Simulation summary

r2SCAN predicts that GaCoDy3Se7 in P63 (remark: 4f levels left out) has a computed band-gap energy of 0.9 eV.
HSE06 predicts that SnPbS2 in Pmc21 has a computed band-gap energy of 1.2 eV. In the lab, SnPbS2 (Pnma) shows an optical gap of 1.05 eV.
GW (G0W0 from r2SCAN) predicts that Cd2MgSe3 in Imm2 has a computed band-gap energy of 2.6 eV.
HSE06 predicts that CuPt6Co in Fm-3m has a computed band-gap energy of 0.0 eV.
HSE06 predicts that Zn2K2O3 in P21/c has a computed band-gap energy of 3.1 eV.
HSE06 predicts that C7H12N12O4S in P-1 has a computed band-gap energy of 3.5 eV.
r2SCAN+U predicts that CrScCa2O6 in P21/c has a computed band-gap energy of 0.1 eV.
HSE06 predicts that RhScSr3O6 in R-3c has a computed band-gap energy of 4.2 eV.